According to r2SCAN meta-GGA, Sr₃Ta₂O₈ (C2/c) has a mass per unit volume of 6.29 g cm⁻³, an energy relative to the most stable decomposition products of 68 meV atom⁻¹ and a cohesive energy (E_coh) of 6.63 eV atom⁻¹.